With DFT (r2SCAN), we obtain for silicon (Fd3̄m) ((111) biaxial tension, equal in-plane strains, zero out-of-plane normal stress) a Si–Si distance for the most elongated neighbor pair under 22% biaxial strain of 2.778 Å and a Si–Si distance for the most elongated neighbor pair under 24% biaxial strain of 2.819 Å.

With DFT (r2SCAN), we obtain for WSi2 (I4/mmm) (C11b structure, in uniaxial strain normal to (110), lateral lattice held) (remark: past the first instability in r2SCAN) an interatomic distance for the most elongated Si–Si neighbor pair under 12% tensile strain of 2.873 Å, an interatomic distance for the most elongated Si–Si neighbor pair under 15% tensile strain of 2.934 Å, an interatomic distance for the most elongated Si–Si neighbor pair under 18% tensile strain of 2.995 Å, an interatomic distance for the most elongated Si–Si neighbor pair under 21% tensile strain of 3.055 Å, an interatomic distance for the most elongated Si–Si neighbor pair under 24% tensile strain of 3.116 Å and an interatomic distance for the most elongated Si–Si neighbor pair under 27% tensile strain of 3.177 Å.